formula & space group & case & method & remark & theoretical band gap [eV] \\
\hline
CsSbF4 & C2 & - & r²SCAN & - & 4.82 \\
Ga$_{2}$STe$_{2}$ & Imm2 & under biaxial strain of -1.5% in the (100) plane & DFT-LDA & - & 1.30 \\
BaMgAu & P-62m & +3% uniaxial strain along [11-20] & r2SCAN+D4 & - & 0.00 \\
ZnN$_{2}$O$_{6}$ & Pa$\bar{3}$ & -2.4% [110] uniaxial strain & GGA-PBEsol & - & 3.31 \\
SrCu4Sb4 & I4/m & - & HSE & - & 0.00 \\
PbNiPt$_{2}$O$_{6}$ & Cmmm & - & GGA-PBEsol & - & 0.00 \\
SrPt$_{2}$AlGe & P4/nmm & - & GGA-PBEsol & - & 0.00 \\
Ga$_{4}$Al$_{2}$As$_{3}$Bi$_{3}$ & P3m1 & - & r2SCAN+D3(BJ) & - & 0.00 \\
Pt$_{5}$Al & Cmmm & - & r2SCAN+SOC & - & 0.00 \\
Ba$_{3}$CaSn$_{2}$O$_{8}$ & P$\bar{3}$m1 & - & HSE & - & 4.59 \\
CrAu2 & I4/mmm & +1.2% uniaxial strain along [001] & HSE & - & 0.00 \\
HfZr$_{2}$STe$_{5}$ & Cm & under biaxial strain of -1% in the (001) plane & HSE06+D3(BJ) & - & 0.00 \\
NiSbO$_{2}$ & C222$_{1}$ & (100)-layered antiferromagnetic order & GGA-PBEsol & - & 0.00 \\
MnAl2Ge & Cmcm & spins alternating (001) planes & GGA-PBEsol & - & 0.00 \\
MgZnNa$_{4}$Si$_{2}$Se$_{8}$ & Amm2 & under 3 GPa & mBJ & - & 2.79 \\
La$_{2}$Ni$_{4}$GaSi$_{3}$ & P$\bar{4}$m2 & - & HSE & - & 0.00 \\
wurtzite-stannite Cu$_{2}$CdSiSe$_{4}$ & - & - & evGW0@PBEsol & - & 1.15 \\
chlorine monofluoride & P2$_{1}$/c & - & r2SCAN+rVV10 & - & 2.41 \\
LiAgIn$_{2}$Se$_{4}$ & I$\bar{4}$ & - & HISS & - & 2.26 \\
Si$_{2}$C$_{3}$ & C2/m & +1% [100] uniaxial strain & HSE & - & 1.96 \\
Hf$_{2}$ZrCo$_{3}$ & P4/mmm & - & vdW-DF-cx & - & 0.00 \\
YScN$_{2}$ & C2/m & -4.5% [010] uniaxial strain, lateral dimensions fixed & rVV10 & - & 0.00 \\
ZnSi$_{2}$O$_{5}$ & C2/c & - & GW (G₀W₀@r2SCAN) & - & 6.26 \\
MgScTa & I4mm & - & HSE & - & 0.00 \\
W$_{3}$FeS$_{4}$ & P$\bar{1}$ & - & HSE12s & - & 1.10 \\
ZnAl$_{4}$As$_{4}$S & R3m & - & r²SCAN & - & 1.83 \\
Fe$_{6}$GaGe & P4/mmm & - & r2SCAN+SOC & - & 0.00 \\
GaB$_{4}$N$_{2}$P$_{3}$ & R3m & - & HSE & - & 0.00 \\
Al$_{7}$P$_{2}$NSb$_{4}$ & R3m & - & HSE & - & 0.00 \\
MgHg2STe2 & Cm & at 0.5 GPa & RS-DDH & - & 0.80 \\
Ca$_{2}$TeF$_{2}$ & P$\bar{3}$m1 & - & vdW-DF2 & - & 1.34 \\
Li$_{3}$YAs$_{2}$ & P$\bar{3}$m1 & - & WC & doubtful: the gap is so narrow that the bands may be crossed or inverted & 0.11 \\